DFT results

Formula & Case & Theory & Remark & Result \\
\hline
tricarbonyl(1,3-cyclohexadiene)ruthenium adsorbed on Mo(110), with half a layer of O in threefold hollows (2×1) & coverage 0.89 per nm², intact & r2SCAN+rVV10 & at best metastable, as a reacted form is lower in r2SCAN+rVV10 & shortest bond from adsorbate C to surface Mo 2.24 Å; shortest bond from adsorbate O to surface Mo 2.16 Å; largest change in C-O bond length on adsorption 0.173 Å; largest change in Ru-C bond length on adsorption 0.106 Å; largest change in C-C bond length on adsorption -0.030 Å \\
1,2,4-triazole adsorbed on bare β-Mo2N(001) & coverage 0.69 per nm², intact & rev-vdW-DF2 & the surface is metastable, as it has a lower form & shortest bond from adsorbate C to surface Mo 2.24 Å \\
CH2CH adsorbed on Si-terminated Mo5Si3(110) & - & rev-vdW-DF2 & - & shortest bond from adsorbate C to surface Mo 2.11 Å; longest C-H bond length within the adsorbate 1.10 Å; C-C bond length within the adsorbate 1.40 Å \\